Simulation summary

Within r2SCAN meta-GGA, LaRhAs (I41md) (biaxial ε_∥ = -0.75%, (001) plane) is found to have a computed band gap of 0.00 eV. Within DFT (PBEsol), MgCd4Se5 (I-4m2) is found to have a computed band gap of 0.81 eV. Within HSE06 hybrid DFT, Rb2Li2TeSe (Imma) is found to have a highest zone-centre vibration of the computed cell of 336.9 cm⁻¹ and an energy of mixing from RbLiTe and RbLiSe in the P4/nmm structure of 10.73 meV/atom. CoGaGe (F-43m) was studied in r²SCAN+rVV10, where its energy of formation equals -0.09 eV/atom. Within r²SCAN+rVV10, InGaAs2 (Cm) (under biaxial strain of +1.5% in the (001) plane, other dimensions fixed) is found to have a computed band gap of 0.22 eV. In the lab, Ga0.5In0.5As (alloy, F-43m) shows a band gap of 0.72 eV (polycrystal, 300 K, direct, n = 5e16 to 2.5e18 cm-3, photoconductivity). CaScCu2Ge2 (P-3m1) was studied in DFT (PBEsol), where its resistivity times mean free path, ρλ (in the basal plane) equals 17.46 10⁻¹⁶ Ω m², its resistivity times mean free path, ρλ (along c) equals 24.09 10⁻¹⁶ Ω m², its Poisson's ratio (Hill average) equals 0.231, its longitudinal speed of sound in a polycrystal equals 5.148 km/s, its transverse speed of sound in a polycrystal equals 3.044 km/s and its elastic Debye temperature equals 385.0 K. Within r2SCAN meta-GGA, Hf3GeSn2 (P3m1) (at the lattice parameters of Pb3GeSn2) (remark: doubtful: a control may not isolate what it is meant to, or may not be quite as described; without LO-TO splitting) is found to have a top optical phonon of 198 cm-1. Nb6AlBi (Pm-3) (at the lattice parameters of Nb6InBi) was studied in DFT (PBEsol) (remark: without LO-TO splitting), where its top optical phonon equals 256 cm-1. scandium(III) telluride (R-3) was studied in PET-OMAD-S (machine-learned potential), where its shear modulus (Hill average) equals 26.72 GPa, its Young's modulus (Hill average) equals 64.80 GPa, its elastic constant C11 equals 70.30 GPa, its elastic constant C12 equals 17.75 GPa, its elastic constant C13 equals 23.59 GPa and its elastic constant C33 equals 67.67 GPa. Within r²SCAN+rVV10, Sc2Co3Ga (R-3m) (uniaxial [1-100] strain of -0.5%) is found to have a density of states within about 0.2 eV of the Fermi level of 1.142 states/eV per atom, an energy relative to the unstrained cell of 0.220 meV/atom and a uniaxial stress, positive in tension of -0.970 GPa. RbO2Cl (Cmcm) was studied in N12-SX, where its computed smallest direct gap equals 4.863 eV. La2NiCu (Amm2) was studied in HSE06 hybrid DFT, where its computed band gap equals 0.00 eV. Within DFT (PBEsol), BaCuSn (P-6m2) is found to have a lowest optical phonon at the zone centre (negative if imaginary) of 75.63 cm⁻¹, a resistivity from phonons at 300 K (in the basal plane) of 28.45 μΩ cm, a resistivity from phonons at 300 K (along c) of 252.3 μΩ cm, an electron-phonon coupling constant λ of 0.563 and an electrons' mean free path at 300 K of 4.895 nm. Pt2ZnGa2 (P-3m1) was studied in DFT (PBEsol) (remark: without LO-TO splitting), where its top optical phonon equals 223 cm-1. Within HSE06 hybrid DFT, Ti2N2Se (P-3m1) is found to have a computed band gap of 0.00 eV. Within r2SCAN meta-GGA, Na2SrGeBr6 (R3) is found to have a computed band gap of 3.97 eV.